Calculated properties

| compound | symmetry | case | theory | remark | result |
|---|---|---|---|---|---|
| single Ru atom adsorbed on the bare (001) surface of W2N in the tetragonal β-Mo2N structure | - | - | rev-vdW-DF2 | the same calculation in r2SCAN+rVV10 missed its lab check on barriers; the adatom is metastable, as it's lower once it enters or rearranges the surface; it may sink or react before it hops; the surface is metastable, as it has a lower form | hopping diffusion barrier in the easiest direction 1.071 eV |
| In2PtSr | Cmcm | r²SCAN geometry, a < c < b setting | PBEsol + Boltzmann transport with a constant mean free path | not checked against measurements | transverse orbital magnetoresistance Δρ/ρ (averaged over three axes, with field times mean free path at 100 T nm) 1.7 %; transverse orbital magnetoresistance Δρ/ρ (averaged over three axes, with field times mean free path at 1000 T nm) 47 %; longitudinal orbital magnetoresistance Δρ/ρ (averaged over three axes, with field times mean free path at 100 T nm) 0.57 %; longitudinal orbital magnetoresistance Δρ/ρ (averaged over three axes, with field times mean free path at 1000 T nm) 14 % |
| a-SiO2 with a surface OH coverage of 4.1 per nm² | - | RuO4 adsorbed on a full inhibitor layer of pivalic acid (bound by tBuCOOH + OH* → C5H9O2* + H2O; 2.8 per nm²), less one molecule per cell,, lateral cell area: 1.45 nm² | transition-state theory on rev-vdW-DF2//r²SCAN+rVV10 | not checked against measurements; one patch of a glass that a learned potential made; the slab has a lower form; with estimated vibrations | Arrhenius activation energy of molecular desorption (250 °C) 0.35 eV; log10 of the rate constant of molecular desorption in s⁻¹ (150 °C) 11.3; log10 of the rate constant of molecular desorption in s⁻¹ (250 °C) 12.1; log10 of the rate constant of molecular desorption in s⁻¹ (350 °C) 12.6 |
| isolated neutral He–Re diatomic system | - | lowest electronic state identified | scalar-relativistic r²SCAN | - | highest occupied orbital energy (2.4 Å apart) -4.60 eV; highest occupied orbital energy (2.6 Å apart) -4.68 eV; highest occupied orbital energy (2.8 Å apart) -4.75 eV; highest occupied orbital energy (3 Å apart) -4.80 eV; highest occupied orbital energy (3.25 Å apart) -4.84 eV |
| the gas-phase dissociative electron attachment e⁻ + Rh(acac)3 → Rh(acac)2 + acac⁻ | - | acac: acetylacetonato | PBE0-D3(BJ)//ωB97X-D3(BJ) | not checked against measurements | thermochemical threshold energy at 0 K 0.17 eV |
| a-Al2O3 with a surface OH coverage of 7.2 per nm² | - | bis(tert-butylimido)bis(dimethylamido)molybdenum adsorbed on a full inhibitor layer of ethanol (bound by EtOH + OH* → C2H5O* + H2O; 5.4 per nm²), lateral cell area: 1.11 nm² | transition-state theory on r²SCAN+rVV10 | not checked against measurements; crowded by its periodic images; one patch of a glass that a learned potential made; the slab has a lower form; with estimated vibrations | Arrhenius activation energy of molecular desorption (250 °C) 0.73 eV; log10 of the prefactor of molecular desorption in s⁻¹ (250 °C) 19.7; log10 of the rate constant of molecular desorption in s⁻¹ (150 °C) 11.0; log10 of the rate constant of molecular desorption in s⁻¹ (250 °C) 12.7 |
| porous low-k organosilicate glass (SiCOH) with two methyl groups per three Si atoms (simulated as Si27C18O45H54) | - | reaction Si-O + HCl → Si-Cl + H-O of one molecule with one Si-O bond, for one 1.64 Å Si–O bond selected for low transition-state energy, attacked Si coordinated by 3 O and 1 C, leaving O by 2 Si, Si–O–Si angle 133° | r²SCAN on r²SCAN+rVV10 geometries | not checked against measurements; the glass is a bond-switching model | energy of the molecule beside the bond before it reacts (relative to the free gas and the empty glass) -0.26 eV |
| N in place of O at the 180° domain wall on (010) in polar orthorhombic (Pca21) ZrO2 | - | with the tetragonal pattern reversed and the polar layers in register, which is locally Pbca, charge -1, defect at (0.25, 0.25, 0.25) of the non-polar parent's cell, 4-fold O site, one defect per 54 Å² of wall, wall moving with oxygen crossing the cation plane | PBEsol on r²SCAN+rVV10 geometries | not checked against measurements; uncorrected for its images' field, which can attract the wall | barrier for the wall to step through the defect (easier direction) 0.666 eV; barrier for the wall to step through the defect (harder direction) 0.670 eV; highest overall climb for the wall to pass the defect (easier direction) 0.724 eV; highest overall climb for the wall to pass the defect (harder direction) 0.727 eV |
| the second transition state in the aqueous cleavage of the Al-N bond of Al(OH)2(H2O)-NHAl(OH)2(H2O) (a cluster model of AlN) by HF | - | 3 further explicit waters, etchant at 1 mol/L, a path on which the metal first binds the new group; at this point: Al-N breaks | ωB97M-V/SMD//B3LYP-D4 | - | Al-N Wiberg bond order (bond to the leaving group) 0.10; intrinsic atomic orbital charge on the central Al 1.56 e; intrinsic atomic orbital charge on the leaving N -1.08 e |
| reaction of the HF2⁻ anion with Sc(OH)F(H2O)–OSc(OH)2(H2O) (model compound for Sc2O3) that cleaves the Sc–O linkage in water | - | 3 additional explicit waters, etchant concentration 1 mol/L, via initial coordination of the entering group to the metal | LC-ωPBE-D3(BJ)/SMD//B3LYP-D4 | this method missed its lab check; includes the metal's uptake of water; the metal may hold too few waters; forms with a further bridge, which can be much lower, were left out | Gibbs energy of the product complex relative to the separated reactants (25 °C) -94.7 kJ/mol |
| rutile O2Sn | P4_2/mnm | vacancy–vacancy defect pair (v_O–v_Sn), charge -1, spin 1/2, about C1 symmetry, nucleus: Sn with 6 O at 1.97 to 2.10 Å, 5.04 Å from the atom with the most spin | DD-PBE0 on HSE06 geometries | the isotropic part lacks core polarization | isotropic ¹¹⁹Sn hyperfine coupling a 11.9 MHz; axial ¹¹⁹Sn hyperfine coupling b (A∥ = a + 2b) -0.86 MHz |
| bare TiN(100) | - | bis(cyclopentadienyl)ruthenium adsorbed on a full inhibitor layer of trimethoxy(propyl)silane (bound by Si(nPr)(OMe)3 → SiC5H13O2* + CH3O*; 1.7 per nm²), less one molecule per cell,, 1.78 nm² cell | rev-vdW-DF2//r²SCAN+rVV10 | not checked against measurements | molecular adsorption energy (negative if bound) -0.75 eV |
| post-reaction complex of the ligand exchange WCl6 + Zn(C2H5)2 → W(C2H5)Cl5 + Zn(C2H5)Cl in the gas phase | - | multiplicity: singlet | PBE0-D3(BJ)//ωB97X-D3(BJ) | not checked against measurements | enthalpy at 298 K relative to the separated reactants -99.8 kJ/mol |
| a-GaZnO (Ga:Zn = 1:5) | - | Zn atom (bonded to 4 O; 3.78 Å from the defect) at interstitial H (charge -1; as H on metal; nearest metals Zn at 1.7 Å, Zn at 1.8 Å, Zn at 2.6 Å, Zn at 3.3 Å and Zn at 3.3 Å) | LAK on r²SCAN geometries | such values missed their lab check; a learned potential made the glass; usually not the lowest form at this charge | quadrupole coupling C_Q of ⁶⁷Zn 22.2 MHz |
| gas-phase dissociation AlMe(SMe) → Al(SMe) + CH3 | - | - | r²SCAN-D4//ωB97X-D3(BJ) | not checked against measurements | bond dissociation energy at 0 K 1.85 eV |
| gaseous Zn(OCH2CF3) | - | name: (2,2,2-trifluoroethoxo)zinc | ωB97M-V//ωB97X-D3(BJ) | not checked against measurements | adiabatic electron affinity 2.10 eV |
| polar o-phase (Pca21) HfO2 (011) film with 12 layers of metal ions and vacuum on both sides | - | polarized along c, with F⁻ adsorbates on the positive surface and fluorine substituted for oxygen on the negative, each at a coverage of 1 per 37 Å² | r²SCAN+rVV10 | not checked against measurements | spacing between cation layers 1 and 2 (counted from the polarization's positive face) 1.391 Å; spacing between cation layers 2 and 3 (counted from the polarization's positive face) 1.965 Å; spacing between cation layers 3 and 4 (counted from the polarization's positive face) 1.728 Å; spacing between cation layers 4 and 5 (counted from the polarization's positive face) 1.807 Å; spacing between cation layers 5 and 6 (counted from the polarization's positive face) 1.763 Å; spacing between cation layers 6 and 7 (counted from the polarization's positive face) 1.785 Å |
| 2H-MoS2 | - | N replacing S | HSE | may be too deep; not checked against measurements | transition level above valence band (0/-1) 0.34 eV; transition level below conduction band (0/-1) 1.11 eV |
| TiSi2 | Cmcm | 0.2 at.% excess Si | RPBE + dilute-defect thermodynamics | the same calculation in r2SCAN missed its lab check on diffusion in compounds; a lower path may exist | effective activation energy at 300 °C of diffusion by the Ti vacancy, formation plus migration (along c) 3.81 eV; effective activation energy at 300 °C of diffusion by the divacancy, formation plus migration (along c) 3.39 eV; effective activation energy at 300 °C of diffusion by the Ti interstitial, formation plus migration (along c) 7.39 eV |
| the reaction CH2CHCH2* → CH2CCH2* + H* on Cu(111) | - | - | optB88-vdW//rev-vdW-DF2 | the same calculation in rev-vdW-DF2 missed its lab check | activation barrier from the adsorbed reactant 1.68 eV |
| O at the asymmetric 61.9° grain boundary (1 -5 5)/(-7 -1 1) (Σ17) in bcc Mo | - | putative ground state, 5.64 solutes/nm² | LAK + Landauer transport | the same calculation in r2SCAN missed its lab check on pure metals' clean boundaries; a lower structure may exist | specific resistance added to the clean boundary's 0.437 fΩ m²; specific resistance 1.46 fΩ m²; mean electron reflection probability (incident from the (1 -5 5) grain) 61.9 %; mean electron reflection probability (incident from the (-7 -1 1) grain) 64.1 %; Landauer conductance per area 0.4309 ×10¹⁵ S/m² |
| polar orthorhombic (Pca21) HfO2 with Sr on 3.12% of the cation sites and compensating vacancies on 1.56% of the O sites | - | (001) film at +2% biaxial strain, one quasi-random Hf31SrO63 cell, single domain, axis 1 the long one and 3 along the polarization as counted from fluorite | r²SCAN | not checked against measurements | piezoelectric constant e33 -2.19 C/m²; piezoelectric constant e31 -3.77 C/m²; piezoelectric constant e32 -2.19 C/m²; piezoelectric constant e15 -0.75 C/m²; piezoelectric constant e24 0.27 C/m² |
| clean (111)-oriented platinum surface | - | one impact of a neutral 6.8 eV Xe atom, target at 0 K, bombarded at 45° to the normal, line of incidence 1.17 and 1.94 Å from two Pt atoms in the top surface plane, depth zero at the highest host atom, negative on the vacuum side | r²SCAN molecular dynamics | one trajectory, not a mean | kinetic energy of the slab (at 381.7 fs) 1.43 eV |
| HCN on the Al/Rh-terminated (110) surface of RhAl | - | - | detailed balance with unit sticking on optB88-vdW//rev-vdW-DF2 | the same calculation in rev-vdW-DF2 missed its lab check on binding energies | log10 of the desorption rate constant in s⁻¹ (200 °C) 4.3; log10 of the desorption rate constant in s⁻¹ (300 °C) 6.5; log10 of the desorption rate constant in s⁻¹ (400 °C) 8.0 |